Relaxed structures from a DFT study of Ag on Si's site at the Frank partial of interstitial type in Si (Fd-3m)

They can include metastable forms and reference structures, such as a clean host or a free molecule. Learned potentials proposed many of the starting structures, and made any amorphous part.

The defect in the dipole's cell (AgSi623, charge -1), relaxed in r2SCAN:
624
Lattice="20.0514 -20.3168 -0.0005 20.2121 20.3168 -0.0013 0 0 15.3992" pbc="T T T"
Si 25.362 -12.388 0.017
Si 25.375 -10.045 0.048
Si 18.651 -9.754 0.02
Si 14.116 -9.17 0.01
Si 20.898 -9.008 0.034
Si 14.13 -6.777 0.043
Si 30.104 3.963 0.024
Si 23.332 5.906 0.048
Si 30.054 6.422 0.004
Si 25.572 6.772 0.025
Si 18.795 9.028 0.033
Si 21.046 9.772 0.012
Si 14.328 12.415 0.02
Si 16.599 13.002 0.008
Si 27.658 -9.512 0.087
Si 27.65 -7.13 0.094
Si 20.916 -6.658 0.067
Si 29.913 -6.543 0.101
Si 23.193 -5.972 0.08
Si 16.363 -5.899 0.062
Si 29.926 -4.145 0.124
Si 23.23 -3.598 0.111
Si 16.374 -3.518 0.107
Si 25.511 -2.894 0.124
Si 11.794 -2.815 0.118
Si 18.65 -2.737 0.108
Si 20.955 0.379 0.141
Si 21.033 2.751 0.101
Si 27.929 2.763 0.089
Si 23.316 3.526 0.087
Si 16.45 3.608 0.124
Si 16.494 5.986 0.087
Si 9.779 6.567 0.122
Si 18.774 6.676 0.065
Si 12.042 7.151 0.106
Si 12.037 9.534 0.086
Si 14.321 10.069 0.051
Si 25.452 -0.478 0.198
Si 18.688 -0.364 0.16
Si 14.164 2.898 0.155
Si 9.76 4.169 0.171
Si 27.708 0.267 0.295
Si 14.168 0.475 0.267
Si 11.91 -0.295 0.421
Si 8.301 -1.345 1.479
Si 6.014 -1.141 1.61
Ag 30.78 0.888 1.678
Si 5.955 1.122 1.668
Si 22.082 18.349 1.747
Si 19.732 -19.139 1.772
Si 6.386 -4.781 1.844
Si 8.501 -3.642 1.842
Si 35.629 -1.785 1.793
Si 33.454 -0.893 1.767
Si 33.291 1.453 1.779
Si 3.847 1.956 1.756
Si 37.794 1.99 1.763
Si 22.125 16.007 1.841
Si 19.937 19.168 1.774
Si 24.124 -16.061 1.878
Si 17.573 -15.985 1.86
Si 19.767 -15.197 1.87
Si 13.107 -13.174 1.89
Si 26.446 -13.249 1.941
Si 19.762 -12.865 1.906
Si 15.287 -12.215 1.904
Si 21.997 -12.137 1.922
Si 15.282 -9.863 1.933
Si 10.811 -9.59 1.898
Si 17.507 -9.01 1.949
Si 10.856 -7.208 1.891
Si 33.307 -4.715 1.902
Si 35.567 -4.13 1.881
Si 31.476 3.432 1.902
Si 6.367 4.741 1.9
Si 33.408 4.831 1.873
Si 26.73 6.018 1.945
Si 28.868 7.154 1.887
Si 22.195 9.028 1.938
Si 28.904 9.546 1.891
Si 24.427 9.877 1.918
Si 17.697 12.171 1.919
Si 24.431 12.236 1.886
Si 19.934 12.892 1.898
Si 26.617 13.207 1.868
Si 13.242 13.275 1.942
Si 19.926 15.225 1.861
Si 28.74 -10.433 2.016
Si 22.017 -9.8 1.957
Si 24.292 -9.17 1.975
Si 30.993 -7.484 2.012
Si 24.314 -6.804 2.001
Si 17.516 -6.651 1.984
Si 26.596 -6.176 2.02
Si 12.974 -6.036 1.971
Si 19.776 -5.878 1.995
Si 26.639 -3.761 2.044
Si 12.962 -3.598 2.032
Si 19.803 -3.516 2.03
Si 22.086 -2.786 2.036
Si 15.221 -2.736 2.041
Si 24.47 2.738 2.012
Si 19.883 3.532 2.026
Si 26.747 3.584 1.987
Si 19.916 5.896 1.991
Si 13.108 6.214 2.035
Si 22.182 6.666 1.971
Si 15.388 6.835 2.01
Si 8.697 7.504 2.032
Si 15.407 9.199 1.977
Si 17.681 9.832 1.954
Si 10.954 10.454 2.012
Si 28.929 -3.107 2.079
Si 22.075 -0.409 2.069
Si 24.322 0.343 2.088
Si 17.561 0.424 2.102
Si 17.593 2.801 2.05
Si 10.792 3.16 2.131
Si 13.07 3.805 2.072
Si 15.296 -0.339 2.164
Si 28.833 -0.641 2.279
Si 10.873 0.72 2.422
Si 8.826 -0.072 3.341
Si 5.033 -1.933 3.556
Si 7.154 1.593 3.588
Si 34.627 1.978 3.616
Si 20.753 -18.339 3.699
Si 2.878 -1.16 3.661
Si 36.803 -1.12 3.68
Si 2.84 1.154 3.676
Si 36.782 1.191 3.672
Si 18.894 18.368 3.683
Si 20.84 -15.997 3.791
Si 23.056 -15.26 3.805
Si 16.511 -15.206 3.803
Si 16.449 -12.888 3.828
Si 23.085 -12.945 3.844
Si 18.659 -12.087 3.837
Si 11.956 -10.243 3.826
Si 9.706 -6.552 3.805
Si 5.18 -4.225 3.759
Si 9.725 -4.16 3.789
Si 32.261 -3.884 3.847
Si 32.499 -1.588 3.769
Si 7.448 3.88 3.821
Si 30.079 4.034 3.77
Si 34.563 4.268 3.811
Si 30.033 6.463 3.78
Si 32.13 7.707 3.813
Si 25.586 9.161 3.843
Si 27.752 10.219 3.812
Si 21.047 12.114 3.824
Si 27.789 12.589 3.795
Si 23.262 12.915 3.807
Si 16.601 12.997 3.829
Si 23.222 15.238 3.77
Si 16.618 15.322 3.784
Si 18.846 16.026 3.779
Si 25.363 -12.387 3.866
Si 25.376 -10.042 3.898
Si 18.657 -9.748 3.871
Si 27.659 -9.508 3.936
Si 14.116 -9.167 3.86
Si 20.903 -9.002 3.885
Si 27.654 -7.125 3.943
Si 14.131 -6.774 3.894
Si 20.922 -6.652 3.916
Si 29.917 -6.541 3.944
Si 23.199 -5.964 3.928
Si 16.364 -5.897 3.913
Si 27.91 2.792 3.909
Si 23.321 3.525 3.935
Si 23.335 5.905 3.896
Si 16.495 5.985 3.937
Si 18.774 6.676 3.914
Si 25.576 6.767 3.871
Si 18.796 9.028 3.88
Si 12.037 9.535 3.936
Si 21.046 9.772 3.86
Si 14.321 10.069 3.9
Si 14.329 12.415 3.866
Si 29.938 -4.147 3.979
Si 23.238 -3.59 3.956
Si 16.376 -3.517 3.959
Si 25.519 -2.876 3.973
Si 11.793 -2.815 3.967
Si 18.653 -2.736 3.961
Si 25.436 -0.458 4.017
Si 18.697 -0.363 4.02
Si 20.968 0.378 4.006
Si 21.037 2.751 3.952
Si 14.164 2.898 4.006
Si 16.451 3.608 3.974
Si 9.759 4.169 4.021
Si 9.779 6.567 3.972
Si 12.042 7.152 3.956
Si 30.595 -0.242 4.075
Si 27.669 0.296 4.13
Si 14.168 0.475 4.118
Si 11.908 -0.294 4.272
Si 8.298 -1.345 5.328
Si 6.01 -1.142 5.459
Si 5.949 1.12 5.516
Si 31.516 1.394 5.526
Si 19.737 -19.142 5.617
Si 35.884 -1.939 5.64
Si 33.791 -1.099 5.619
Si 33.773 1.165 5.568
Si 3.84 1.955 5.602
Si 37.804 1.994 5.61
Si 22.07 18.35 5.589
Si 19.919 19.162 5.611
Si 24.123 -16.062 5.727
Si 17.587 -15.983 5.722
Si 19.777 -15.196 5.726
Si 13.095 -13.191 5.742
Si 10.81 -9.585 5.747
Si 10.854 -7.204 5.74
Si 6.385 -4.782 5.691
Si 35.631 -4.235 5.736
Si 8.5 -3.642 5.691
Si 6.366 4.741 5.75
Si 33.334 4.808 5.726
Si 28.873 7.154 5.717
Si 28.905 9.548 5.728
Si 24.431 12.235 5.734
Si 19.935 12.89 5.745
Si 26.616 13.207 5.714
Si 19.928 15.222 5.707
Si 22.125 16.007 5.689
Si 26.446 -13.249 5.79
Si 19.766 -12.865 5.759
Si 15.277 -12.218 5.755
Si 21.998 -12.138 5.773
Si 15.278 -9.865 5.783
Si 22.016 -9.802 5.807
Si 24.289 -9.174 5.824
Si 17.506 -9.01 5.799
Si 24.309 -6.811 5.85
Si 17.519 -6.65 5.834
Si 12.973 -6.034 5.821
Si 19.781 -5.875 5.845
Si 33.339 -4.731 5.769
Si 26.758 3.59 5.838
Si 31.226 3.673 5.754
Si 19.918 5.897 5.841
Si 26.735 6.022 5.797
Si 22.184 6.666 5.82
Si 22.196 9.028 5.786
Si 15.408 9.199 5.826
Si 17.681 9.837 5.799
Si 24.428 9.876 5.766
Si 17.695 12.177 5.759
Si 13.254 13.264 5.8
Si 28.741 -10.431 5.865
Si 30.998 -7.477 5.863
Si 26.586 -6.185 5.867
Si 26.626 -3.779 5.893
Si 12.961 -3.596 5.882
Si 19.811 -3.512 5.88
Si 28.899 -3.134 5.915
Si 22.099 -2.782 5.887
Si 15.221 -2.734 5.891
Si 22.119 -0.406 5.931
Si 24.485 2.743 5.859
Si 17.595 2.802 5.901
Si 19.885 3.532 5.876
Si 13.07 3.805 5.922
Si 13.108 6.214 5.884
Si 15.389 6.835 5.859
Si 8.697 7.505 5.881
Si 10.955 10.459 5.862
Si 28.959 -0.692 5.98
Si 15.296 -0.338 6.015
Si 17.561 0.425 5.954
Si 24.382 0.351 5.959
Si 10.791 3.159 5.981
Si 10.866 0.719 6.273
Si 8.816 -0.073 7.192
Si 30.913 0.09 7.329
Si 5.029 -1.937 7.404
Si 7.141 1.591 7.441
Si 32.587 -1.562 7.531
Si 2.873 -1.163 7.507
Si 2.84 1.152 7.527
Si 34.724 1.958 7.504
Si 20.754 -18.342 7.552
Si 20.846 -16 7.644
Si 16.486 -15.212 7.645
Si 5.183 -4.229 7.609
Si 9.722 -4.158 7.64
Si 36.87 -1.133 7.565
Si 36.862 1.181 7.556
Si 34.535 4.247 7.641
Si 27.788 12.588 7.641
Si 23.223 15.236 7.619
Si 18.864 16.016 7.637
Si 18.947 18.358 7.564
Si 23.06 -15.261 7.658
Si 16.444 -12.893 7.676
Si 23.086 -12.946 7.695
Si 25.364 -12.387 7.716
Si 18.655 -12.089 7.687
Si 11.957 -10.232 7.677
Si 25.377 -10.042 7.747
Si 18.655 -9.75 7.72
Si 14.116 -9.161 7.71
Si 20.903 -9.001 7.734
Si 14.132 -6.77 7.743
Si 9.704 -6.55 7.655
Si 32.255 -3.85 7.679
Si 7.446 3.878 7.671
Si 29.97 4.168 7.67
Si 23.337 5.907 7.746
Si 29.996 6.551 7.666
Si 25.577 6.771 7.722
Si 32.127 7.723 7.665
Si 18.796 9.031 7.728
Si 25.586 9.164 7.693
Si 21.049 9.772 7.71
Si 27.752 10.218 7.657
Si 21.048 12.113 7.674
Si 14.336 12.403 7.722
Si 23.264 12.913 7.657
Si 16.615 12.966 7.694
Si 16.647 15.279 7.661
Si 27.66 -9.507 7.785
Si 27.656 -7.123 7.789
Si 20.925 -6.65 7.766
Si 29.919 -6.533 7.796
Si 23.203 -5.96 7.778
Si 16.365 -5.895 7.762
Si 29.933 -4.132 7.819
Si 23.248 -3.583 7.808
Si 16.378 -3.515 7.808
Si 25.534 -2.868 7.821
Si 11.793 -2.815 7.817
Si 18.655 -2.734 7.809
Si 21.043 2.753 7.802
Si 27.915 2.797 7.773
Si 23.327 3.526 7.783
Si 16.452 3.61 7.824
Si 16.496 5.986 7.787
Si 9.777 6.565 7.821
Si 18.776 6.678 7.763
Si 12.041 7.149 7.805
Si 12.037 9.532 7.784
Si 14.322 10.061 7.752
Si 18.705 -0.361 7.868
Si 25.556 -0.444 7.884
Si 27.87 0.269 7.924
Si 20.981 0.379 7.853
Si 14.164 2.899 7.855
Si 9.757 4.167 7.87
Si 14.166 0.476 7.967
Si 11.906 -0.295 8.12
Si 8.287 -1.348 9.179
Si 31.483 1.383 9.229
Si 5.997 -1.143 9.312
Si 5.936 1.119 9.372
Si 33.749 1.162 9.402
Si 19.768 -19.143 9.491
Si 6.386 -4.79 9.546
Si 8.498 -3.645 9.543
Si 35.873 -1.94 9.49
Si 33.774 -1.101 9.458
Si 3.824 1.951 9.464
Si 37.842 1.99 9.493
Si 22.134 16.005 9.543
Si 22.096 18.348 9.454
Si 19.955 19.162 9.485
Si 24.124 -16.066 9.579
Si 17.578 -15.985 9.563
Si 19.771 -15.198 9.572
Si 26.445 -13.251 9.64
Si 13.092 -13.199 9.585
Si 19.764 -12.866 9.607
Si 15.272 -12.221 9.602
Si 21.997 -12.139 9.622
Si 15.276 -9.867 9.632
Si 10.808 -9.577 9.599
Si 17.503 -9.012 9.648
Si 10.853 -7.199 9.591
Si 33.328 -4.721 9.603
Si 35.626 -4.238 9.582
Si 31.212 3.662 9.566
Si 6.367 4.738 9.599
Si 33.322 4.796 9.565
Si 28.842 7.204 9.595
Si 22.198 9.03 9.639
Si 28.891 9.579 9.595
Si 24.431 9.877 9.62
Si 17.704 12.161 9.622
Si 24.431 12.235 9.588
Si 19.94 12.885 9.6
Si 26.622 13.195 9.571
Si 13.25 13.269 9.643
Si 19.938 15.217 9.565
Si 28.74 -10.434 9.713
Si 22.015 -9.803 9.656
Si 24.289 -9.176 9.674
Si 30.997 -7.482 9.709
Si 24.308 -6.812 9.7
Si 17.517 -6.651 9.683
Si 26.587 -6.19 9.716
Si 12.973 -6.032 9.671
Si 19.779 -5.877 9.694
Si 26.625 -3.783 9.738
Si 12.962 -3.595 9.732
Si 19.809 -3.513 9.728
Si 22.096 -2.785 9.734
Si 15.222 -2.734 9.74
Si 24.479 2.74 9.714
Si 17.597 2.803 9.75
Si 19.889 3.535 9.725
Si 26.745 3.584 9.692
Si 19.919 5.901 9.692
Si 26.729 6.026 9.652
Si 13.107 6.214 9.734
Si 22.187 6.667 9.672
Si 15.388 6.832 9.71
Si 8.696 7.503 9.731
Si 15.409 9.196 9.679
Si 17.685 9.826 9.655
Si 10.955 10.455 9.71
Si 28.905 -3.141 9.778
Si 22.129 -0.409 9.777
Si 24.402 0.343 9.791
Si 17.562 0.426 9.799
Si 10.791 3.158 9.83
Si 13.069 3.805 9.771
Si 15.296 -0.337 9.862
Si 28.852 -0.702 9.991
Si 10.868 0.719 10.12
Si 8.82 -0.073 11.037
Si 30.865 0.079 11.011
Si 5.028 -1.936 11.265
Si 7.149 1.592 11.285
Si 20.74 -18.345 11.438
Si 32.536 -1.572 11.351
Si 2.872 -1.163 11.379
Si 36.86 -1.132 11.413
Si 2.829 1.151 11.4
Si 36.829 1.18 11.406
Si 34.683 1.952 11.354
Si 18.939 18.36 11.416
Si 20.842 -16.001 11.492
Si 23.057 -15.263 11.505
Si 16.481 -15.216 11.489
Si 16.44 -12.897 11.522
Si 23.083 -12.949 11.544
Si 18.651 -12.093 11.535
Si 11.956 -10.235 11.524
Si 9.705 -6.553 11.509
Si 5.182 -4.228 11.462
Si 9.723 -4.16 11.491
Si 32.243 -3.863 11.523
Si 7.447 3.879 11.52
Si 29.972 4.155 11.502
Si 34.528 4.244 11.48
Si 29.996 6.54 11.508
Si 32.124 7.72 11.507
Si 25.587 9.161 11.549
Si 27.757 10.21 11.537
Si 21.048 12.114 11.53
Si 27.791 12.583 11.509
Si 23.263 12.915 11.51
Si 16.613 12.969 11.545
Si 23.223 15.238 11.476
Si 16.643 15.283 11.51
Si 18.86 16.017 11.486
Si 25.361 -12.391 11.566
Si 25.373 -10.047 11.596
Si 18.651 -9.753 11.569
Si 27.657 -9.515 11.634
Si 14.115 -9.163 11.559
Si 20.899 -9.006 11.583
Si 27.649 -7.134 11.64
Si 14.131 -6.771 11.592
Si 20.919 -6.656 11.615
Si 29.914 -6.552 11.646
Si 23.196 -5.97 11.627
Si 16.364 -5.896 11.611
Si 27.902 2.803 11.632
Si 23.328 3.525 11.638
Si 23.338 5.905 11.601
Si 16.495 5.986 11.637
Si 18.774 6.679 11.616
Si 25.579 6.768 11.581
Si 18.796 9.032 11.586
Si 12.036 9.534 11.635
Si 21.048 9.773 11.562
Si 14.321 10.066 11.601
Si 14.333 12.41 11.569
Si 29.926 -4.16 11.674
Si 23.234 -3.594 11.656
Si 16.377 -3.516 11.657
Si 25.518 -2.893 11.672
Si 11.793 -2.815 11.667
Si 18.654 -2.735 11.658
Si 25.502 -0.471 11.749
Si 18.701 -0.362 11.712
Si 20.975 0.379 11.693
Si 21.041 2.752 11.653
Si 14.164 2.899 11.704
Si 16.451 3.609 11.673
Si 9.759 4.168 11.721
Si 9.778 6.566 11.671
Si 12.041 7.151 11.655
Si 27.762 0.275 11.846
Si 14.165 0.476 11.814
Si 11.907 -0.295 11.968
Si 8.303 -1.344 13.028
Si 31.357 1.314 12.99
Si 6.015 -1.142 13.161
Si 5.956 1.121 13.22
Si 33.641 1.162 13.229
Si 35.836 -1.924 13.329
Si 33.727 -1.097 13.289
Si 3.849 1.955 13.31
Si 22.066 18.353 13.316
Si 19.701 -19.141 13.364
Si 24.124 -16.061 13.429
Si 17.576 -15.988 13.404
Si 19.769 -15.202 13.418
Si 13.085 -13.206 13.427
Si 15.267 -12.227 13.448
Si 10.855 -7.209 13.443
Si 6.387 -4.781 13.396
Si 35.62 -4.225 13.427
Si 8.502 -3.642 13.393
Si 37.754 1.986 13.374
Si 31.215 3.607 13.383
Si 6.367 4.741 13.449
Si 33.314 4.789 13.403
Si 24.431 12.236 13.437
Si 26.617 13.207 13.422
Si 19.926 15.225 13.421
Si 22.123 16.009 13.397
Si 19.913 19.164 13.355
Si 26.446 -13.249 13.49
Si 19.758 -12.871 13.456
Si 21.991 -12.146 13.471
Si 15.274 -9.871 13.48
Si 22.007 -9.812 13.506
Si 10.811 -9.591 13.452
Si 24.28 -9.188 13.523
Si 17.502 -9.015 13.497
Si 17.515 -6.654 13.532
Si 12.973 -6.036 13.522
Si 19.777 -5.879 13.544
Si 33.326 -4.716 13.45
Si 19.916 5.897 13.541
Si 26.737 6.018 13.51
Si 22.182 6.666 13.521
Si 28.886 7.132 13.482
Si 22.196 9.029 13.489
Si 15.408 9.2 13.528
Si 28.91 9.531 13.466
Si 17.68 9.839 13.511
Si 24.427 9.878 13.469
Si 17.694 12.18 13.483
Si 19.934 12.892 13.453
Si 13.248 13.274 13.491
Si 28.741 -10.432 13.565
Si 30.996 -7.481 13.564
Si 24.292 -6.829 13.55
Si 26.567 -6.217 13.568
Si 26.59 -3.822 13.591
Si 12.961 -3.598 13.582
Si 19.806 -3.516 13.579
Si 28.856 -3.187 13.618
Si 22.092 -2.786 13.585
Si 15.22 -2.735 13.589
Si 22.102 -0.408 13.622
Si 24.365 0.344 13.648
Si 17.556 0.424 13.645
Si 24.48 2.74 13.572
Si 17.593 2.801 13.599
Si 19.883 3.532 13.574
Si 26.757 3.585 13.564
Si 13.071 3.806 13.621
Si 13.108 6.214 13.584
Si 15.388 6.835 13.559
Si 8.697 7.504 13.581
Si 10.955 10.456 13.562
Si 15.292 -0.339 13.71
Si 10.793 3.16 13.68
Si 28.735 -0.774 13.825
Si 10.873 0.72 13.971
Si 30.717 -0.01 14.752
Si 8.828 -0.073 14.89
Si 5.038 -1.934 15.108
Si 7.157 1.594 15.138
Si 32.454 -1.555 15.161
Si 2.885 -1.16 15.217
Si 2.846 1.153 15.233
Si 34.485 1.962 15.244
Si 20.762 -18.339 15.261
Si 20.841 -15.997 15.341
Si 16.496 -15.215 15.33
Si 5.181 -4.225 15.311
Si 9.725 -4.159 15.34
Si 36.77 -1.117 15.285
Si 36.677 1.193 15.284
Si 34.541 4.262 15.311
Si 27.79 12.589 15.35
Si 23.223 15.238 15.322
Si 18.841 16.03 15.34
Si 18.87 18.375 15.284
Si 23.056 -15.26 15.356
Si 16.439 -12.896 15.37
Si 23.084 -12.946 15.394
Si 18.65 -12.093 15.384
Si 11.957 -10.251 15.376
Si 9.706 -6.552 15.357
Si 32.243 -3.853 15.367
Si 7.449 3.881 15.37
Si 32.131 7.696 15.364
Si 25.585 9.165 15.395
Si 27.751 10.22 15.373
Si 21.047 12.114 15.377
Si 23.263 12.915 15.358
Si 16.614 15.328 15.38
